{"compound": "rhombohedral chromium ruthenium iron germanide CrRuFeGe", "space_group": "R3m", "system": "neutral V(Cr) defect, supercell of 32 atoms", "method": "DFT (r2SCAN)", "remark": "doubtful", "total magnetic moment per cell [Bohr magnetons]": 1.926, "maximum site-projected spin moment [Bohr magnetons]": 2.489}
{"compound": "rhombohedral double perovskite TaBiBa2O6", "system": "Ru(Ta) defect, 1 out of 4", "method": "r²SCAN+D3(BJ)", "total magnetic moment per cell [Bohr magnetons]": 3, "maximum site-projected spin moment [Bohr magnetons]": 1.835}
{"compound": "MgMoO4", "space_group": "Cmcm", "system": "neutral Mo vacancy, 36-atom cell", "method": "DFT-PBEsol", "total magnetic moment per cell [Bohr magnetons]": 2, "maximum site-projected spin moment [Bohr magnetons]": 0.827}
{"compound": "rhombohedral TaK3SeTe3", "space_group": "R3m", "system": "neutral Te(Ta) defect, supercell of 32 atoms", "method": "TASK", "total magnetic moment per cell [Bohr magnetons]": 1, "maximum site-projected spin moment [Bohr magnetons]": 0.167}
{"compound": "monoclinic indium gallium aluminum phosphide In3GaAl2P6", "space_group": "Pm", "system": "neutral V(P) defect (site 5 of 6), supercell of 24 atoms", "method": "WC", "remark": "doubtful: the moment doesn't fit the electron count, so bands are partly filled on this k-mesh", "total magnetic moment per cell [Bohr magnetons]": 0.778, "maximum site-projected spin moment [Bohr magnetons]": 0.154}
{"compound": "NaZnP", "space_group": "P63/mmc", "system": "Ga substituting for Zn, 1 in 8", "method": "DFT (r2SCAN)", "remark": "doubtful: the moment doesn't fit the electron count, so bands are partly filled on this k-mesh", "total magnetic moment per cell [Bohr magnetons]": 0.630, "maximum site-projected spin moment [Bohr magnetons]": 0.095}
{"compound": "rhombohedral scandium lead zirconium oxide Sc2PbZrO6", "space_group": "R3", "system": "neutral Zr(Sc) defect (site 1 of 2), supercell of 70 atoms", "method": "DFT-PBEsol", "total magnetic moment per cell [Bohr magnetons]": 1, "maximum site-projected spin moment [Bohr magnetons]": 0.132}
{"compound": "Na2BSO4F3", "space_group": "P-1", "system": "N substituting for O (site 2 of 4), 12.5% N", "method": "r²SCAN+D3(BJ)", "total magnetic moment per cell [Bohr magnetons]": 1, "maximum site-projected spin moment [Bohr magnetons]": 0.523}
{"compound": "rhombohedral AlBiO3", "system": "Nb(Bi) defect, 1 out of 8", "method": "TASK", "total magnetic moment per cell [Bohr magnetons]": 1.997, "maximum site-projected spin moment [Bohr magnetons]": 1.601}
{"compound": "monoclinic indium aluminum arsenide In2Al3As5", "space_group": "Cm", "system": "neutral Al(As) defect (site 3 of 5), supercell of 30 atoms", "method": "r²SCAN+D4", "remark": "doubtful: the moment doesn't fit the electron count, so bands are partly filled on this k-mesh", "total magnetic moment per cell [Bohr magnetons]": 0.900, "maximum site-projected spin moment [Bohr magnetons]": 0.163}
{"compound": "trirutile-type nickel tantalate", "system": "Zn(Ta) defect, 1 out of 8", "method": "DFT (r2SCAN)", "total magnetic moment per cell [Bohr magnetons]": 5.002, "maximum site-projected spin moment [Bohr magnetons]": 1.515}
{"compound": "tetragonal tungstia", "space_group": "P4/ncc", "system": "Ni(W) defect, 12.5% Ni-doped", "method": "DSH", "total magnetic moment per cell [Bohr magnetons]": 2}